Computed values

Task: estimate the r²SCAN+rVV10, from the optical spectrum result for MgZr2CF4 (P-3m1).
Answer: free-carrier plasma energy 3.79 eV

Task: estimate the HSE06 result for Li2Be(CN2)2 (Ccce).
Answer: calculated band gap E_g 5.37 eV